| compound | symmetry | system | functional | surface energy σ [J/m²] |
|---|---|---|---|---|
| (0 1 0) B₅PAs₂Sb₂ surface | Imm2, orthorhombic | 6.9 Å thick layer | r²SCAN | 1.4 |